First-principles data

DFT-PBEsol run on Au₂Te₂Se, 2D sheet finished: average nearest-neighbour interatomic distance = 2.716 angstrom, thickness between the outermost atoms = 6.290 angstrom, a-axis lattice constant = 3.865 angstrom, average distance from the Au site to its 6 nearest neighbors = 2.730 angstrom
DFT-PBEsol run on ReSSe, 2D sheet finished: average nearest-neighbour interatomic distance = 2.438 angstrom, thickness between the outermost atoms = 3.464 angstrom, a-axis lattice constant = 3.056 angstrom, average distance from the Re site to its 6 nearest neighbors = 2.475 angstrom
DFT-PBE run on PdNi3Ge4 (Pm), -2.4% uniaxial strain along [100], other dimensions held finished: average nearest-neighbour interatomic distance = 2.380 angstrom, shortest Ni–neighbor distance in the first coordination shell = 2.315 angstrom, longest Ni bond length in the first coordination shell = 2.885 angstrom
DFT-PBEsol run on NaVS₂ (C2/m), +4.5% biaxial strain parallel to (001), zero out-of-plane strain finished: average nearest-neighbour interatomic distance = 2.560 angstrom, shortest S–neighbor distance in the first coordination shell = 2.454 angstrom, longest S bond length in the first coordination shell = 2.478 angstrom
DFT-PBE run on TiNbO₄ (I4̄m2), +3.6% biaxial strain parallel to (001), zero out-of-plane strain finished: average nearest-neighbour interatomic distance = 2.024 angstrom, shortest O–neighbor distance in the first coordination shell = 2.007 angstrom, longest O bond length in the first coordination shell = 2.081 angstrom
DFT-PBE run on La₂YLuO₆ (P3m1), ε = +1% along [0001], all other strain components zero finished: average nearest-neighbour interatomic distance = 2.320 angstrom, shortest O–neighbor distance in the first coordination shell = 2.188 angstrom, longest O bond length in the first coordination shell = 3.139 angstrom
DFT-PBEsol run on cubic perovskite PbTiO₃, lattice fixed to that of BaTiO₃ finished: average nearest-neighbour interatomic distance = 2.157 angstrom, average distance from the Pb site to its 12 nearest neighbors = 2.817 angstrom
DFT-PBE run on CuBiO2 (P3m1), at 16 GPa (remark: doubtful) finished: average nearest-neighbour interatomic distance = 2.178 angstrom, shortest Cu–neighbor distance in the first coordination shell = 2.159 angstrom
DFT-PBEsol run on MnRhGe (P6̄2m), ε = -3% along [11̄00], all other strain components zero finished: average nearest-neighbour interatomic distance = 2.467 angstrom, shortest Rh–neighbor distance in the first coordination shell = 2.394 angstrom, longest Rh bond length in the first coordination shell = 2.428 angstrom
DFT (r2SCAN) run on Y2Sc3Al2InN8 (Pmm2), +1.8% shear strain between [100] and [010] finished: average nearest-neighbour interatomic distance = 2.190 angstrom, shortest Y–neighbor distance in the first coordination shell = 2.281 angstrom, longest Y bond length in the first coordination shell = 2.480 angstrom
DFT-PBE run on BaSrRu₂O₆ (Amm2), +1.5% biaxial strain parallel to (100), zero out-of-plane strain finished: average nearest-neighbour interatomic distance = 2.145 angstrom, shortest O–neighbor distance in the first coordination shell = 1.955 angstrom, longest O bond length in the first coordination shell = 2.095 angstrom
DFT-PBEsol run on Ga₂TeSe (R3̄m), +2% biaxial strain parallel to (112̄0), zero out-of-plane strain finished: average nearest-neighbour interatomic distance = 2.809 angstrom, shortest Te–neighbor distance in the first coordination shell = 2.901 angstrom, longest Te bond length in the first coordination shell = 2.920 angstrom
DFT-PBE run on Ba₃HfTi₂O₉ (P4mm), -3.6% biaxial strain parallel to (001), zero out-of-plane strain finished: average nearest-neighbour interatomic distance = 2.114 angstrom, shortest O–neighbor distance in the first coordination shell = 1.867 angstrom, longest O bond length in the first coordination shell = 2.116 angstrom
DFT-PBEsol run on KTiPBr₂ (P6̄m2), lattice fixed to that of KHfPBr₂ finished: average nearest-neighbour interatomic distance = 2.684 angstrom, average distance from the Ti site to its 5 nearest neighbors = 2.538 angstrom
rev-vdW-DF2 run on SnIn2Se4, sheet finished: average nearest-neighbour interatomic distance = 2.753 angstrom, thickness between the outermost atoms = 10.20 angstrom, a-axis lattice constant = 4.021 angstrom, average distance from the In site to its 6 nearest neighbors = 2.835 angstrom
DFT-PBEsol run on SrTiGeO₅ (P2₁/c), +2.4% biaxial strain parallel to (001), zero out-of-plane strain finished: average nearest-neighbour interatomic distance = 1.872 angstrom, shortest Sr–neighbor distance in the first coordination shell = 2.486 angstrom, longest Sr bond length in the first coordination shell = 2.620 angstrom
DFT-PBEsol run on Nb₆InPb (Pm3̄), +3% biaxial strain parallel to (001), zero out-of-plane strain finished: average nearest-neighbour interatomic distance = 2.718 angstrom, shortest In–neighbor distance in the first coordination shell = 2.983 angstrom, longest In bond length in the first coordination shell = 3.020 angstrom
DFT-PBEsol run on MoS₂, 2D sheet, strained +0.8% along both in-plane axes finished: average nearest-neighbour interatomic distance = 2.396 angstrom, thickness between the outermost atoms = 3.100 angstrom, shortest Mo–neighbor distance in the first coordination shell = 2.396 angstrom, longest Mo bond length in the first coordination shell = 2.396 angstrom
DFT-PBE run on SrCaPt₁₀ (P6/mmm), lattice fixed to that of BaSrPt₁₀ finished: average nearest-neighbour interatomic distance = 2.791 angstrom, average distance from the Ca site to its 18 nearest neighbors = 3.418 angstrom
DFT (LDA) run on HgZnSe₂ (P3m1), lattice fixed to that of HgZnS₂ finished: average nearest-neighbour interatomic distance = 2.379 angstrom, average distance from the Se site to its 4 nearest neighbors = 2.420 angstrom
DFT-PBEsol run on SrSnBi₂ (I4/mmm), ε = +1.6% along [110], all other strain components zero finished: average nearest-neighbour interatomic distance = 3.419 angstrom, shortest Bi–neighbor distance in the first coordination shell = 3.416 angstrom, longest Bi bond length in the first coordination shell = 3.637 angstrom
DFT-PBEsol run on NaScTe₂ (I4/mcm), lattice fixed to that of NaAlTe₂ finished: average nearest-neighbour interatomic distance = 2.925 angstrom, average distance from the Sc site to its 4 nearest neighbors = 2.770 angstrom
DFT-PBEsol run on SnPtTe₄, 2D sheet finished: average nearest-neighbour interatomic distance = 2.719 angstrom, thickness between the outermost atoms = 3.296 angstrom, a-axis lattice constant = 3.989 angstrom, b = 6.956 angstrom, average distance from the Te site to its 3 nearest neighbors = 2.798 angstrom
DFT-PBEsol run on antiperovskite La₃AlC, under +3.6% shear between [110] and [001] finished: average nearest-neighbour interatomic distance = 2.771 angstrom, shortest C–neighbor distance in the first coordination shell = 2.568 angstrom, longest C bond length in the first coordination shell = 2.568 angstrom
DFT-PBE run on As₄Ga₃AlN₈ (P4̄), lattice fixed to that of In₄Ga₃AlN₈ finished: average nearest-neighbour interatomic distance = 1.969 angstrom, average distance from the As site to its 4 nearest neighbors = 2.169 angstrom
rev-vdW-DF2 run on WMo₃Se₂Te₆ (P3m1), ε = +3% along [11̄00], all other strain components zero finished: average nearest-neighbour interatomic distance = 2.678 angstrom, shortest Te–neighbor distance in the first coordination shell = 2.724 angstrom, longest Te bond length in the first coordination shell = 2.754 angstrom
DFT-PBE run on Bi₂Sb₄Te₉, 2D sheet, strained -1% along both in-plane axes finished: average nearest-neighbour interatomic distance = 3.045 angstrom, thickness between the outermost atoms = 7.609 angstrom, shortest Bi–neighbor distance in the first coordination shell = 3.077 angstrom, longest Bi bond length in the first coordination shell = 3.253 angstrom
rev-vdW-DF2 run on PtPdTeSe3 (Pc), +3% biaxial strain in the (001) plane, other dimensions held finished: average nearest-neighbour interatomic distance = 2.497 angstrom, shortest Te–neighbor distance in the first coordination shell = 2.594 angstrom, longest Te bond length in the first coordination shell = 2.646 angstrom
DFT-PBE run on Pb2GeSi5 (Cm), on the lattice of Sn2GeSi5 finished: average nearest-neighbour interatomic distance = 2.454 angstrom, average distance from the Pb site to its 4 nearest neighbors = 2.674 angstrom
DFT-PBEsol run on ZrSe2, sheet, on the lattice of PtSe2 finished: average nearest-neighbour interatomic distance = 2.667 angstrom, thickness between the outermost atoms = 3.193 angstrom, average distance from the Zr site to its 6 nearest neighbors = 2.667 angstrom
DFT-PBE run on MnP-type NiSi (Pnma), ε = +1% along [010], all other strain components zero finished: average nearest-neighbour interatomic distance = 2.293 angstrom, shortest Ni–neighbor distance in the first coordination shell = 2.293 angstrom, longest Ni bond length in the first coordination shell = 2.712 angstrom
DFT-PBEsol run on HfN (P6₃/mmc) (remark: doubtful) finished: average nearest-neighbour interatomic distance = 2.251 angstrom